First-principles data

With r²SCAN+U, we obtain for CuMo$_2$O$_6$ (copper molybdenum oxide) in #2 a density of 4.64 g/cm³ and a states at Fermi level of 0.127 per eV per atom. Calculations on TiTlPb in Fddd with r2SCAN meta-GGA yield a density of 10.39 g/cm³, a cohesive energy of 3.20 eV/atom and a states at Fermi level of 0.582 per eV per atom. With r2SCAN meta-GGA, we obtain for Nd$_2$MgNiO$_6$ (neodymium magnesium nickel oxide) in #14 a density of 6.96 g/cm³ and an energy above competing phases of -40 meV/atom. Calculations on SrMn$_2$N$_4$ (strontium manganese nitride) in #97 with r2SCAN meta-GGA yield a density of 4.14 g/cm³, an energy above competing phases of 242 meV/atom and a cohesive energy of 4.32 eV/atom.